Crystal; Space group; System; Method; Remark; me* [m_e]
HfSi3C4; P-43m; Imm2 ordered phase, 50% dissimilar pairs; r2SCAN; -; 0.38
LiNbRuSi; F-43m; -; PBEsol; doubtful: the gap is so narrow that the bands may be inverted; 0.30